DFT results

crystal  space group  functional  result
AuCuBa₂  Pmc2₁, no. 26  PBEsol + spin-orbit coupling  λ_ep 0.31; Σλ_ν/λ for the three lowest phonon branches (ν = 1–3) 20 %; superconducting T_c 0.00 K; anisotropic T_c 0.00 K; electronic specific heat coefficient γ including electron-phonon enhancement 7.6 mJ/(K² mol of formula units); electronic density of states N(E_F) for both spin directions 0.62 per eV per atom
YRh4Ge6  I-42m  r2SCAN meta-GGA  λ_ep 0.55; Σλ_ν/λ for the three lowest phonon branches (ν = 1–3) 39 %; superconducting T_c 1.2 K; anisotropic T_c 1.7 K; Tc (McMillan) 1.5 K; Tc (Allen-Dynes) 1.5 K